Simulation summary

amorphous Si3N4 with 4.3 NH2 and 4.3 NH per nm², Hf(NO3)4 adsorbed on a full inhibitor layer of acetic acid (bound by AcOH + NH2* → C2H3O2* + NH3; 4.3 per nm²), less one molecule per cell,, 1.16 nm² cell by HSE06-D3(BJ)//r2SCAN+rVV10 (remark: not checked against measurements; one patch of a glass that a learned potential made; the slab has a lower form) => molecular adsorption energy (negative if bound) -1.15 eV